{"formula": "Ti3TaSi8", "sg": "C222", "xc": "r²SCAN", "density of states within about 0.4 eV of the Fermi level [states/eV per atom]": 0.261}
{"formula": "Sn2Si4C3Ge3", "sg": "Cm", "xc": "PBEsol+D3(BJ)", "density of states within about 0.4 eV of the Fermi level [states/eV per atom]": 0.144}
{"formula": "NbPS", "sg": "Immm", "case": "neutral Li interstitial, 30-atom cell", "xc": "r²SCAN", "density of states within about 0.4 eV of the Fermi level [states/eV per atom]": 0.441}
{"formula": "SnVS4", "case": "two-dimensional (2D) nanosheet", "xc": "GGA-PBE", "density of states within about 0.4 eV of the Fermi level [states/eV per atom]": 0.499, "spin polarisation near the Fermi level [%]": 54.14, "largest spin moment on one atom [μB]": 0.780}
{"formula": "Mg2ZnAs2P4", "sg": "P-42m", "xc": "LDA", "density of states within about 0.4 eV of the Fermi level [states/eV per atom]": 0.265}
{"formula": "MoWCSi", "sg": "P3m1", "case": "neutral vacancy on the tungsten sublattice (V_{W}), 36-atom host supercell", "xc": "GGA-PBEsol", "density of states within about 0.4 eV of the Fermi level [states/eV per atom]": 0.555}
{"formula": "L21 CrCo2Si", "xc": "r²SCAN", "density of states within about 0.4 eV of the Fermi level [states/eV per atom]": 0.426, "largest spin moment on one atom [μB]": 2.048}
{"formula": "EuPtAlGa2", "sg": "C2", "xc": "GGA-PBEsol", "density of states within about 0.4 eV of the Fermi level [states/eV per atom]": 1.043, "spin polarisation near the Fermi level [%]": 61.04, "largest spin moment on one atom [μB]": 6.651, "energy of mixing from EuPtGa3 and EuPtAl3 in the I4mm structure [meV/atom]": -34.00}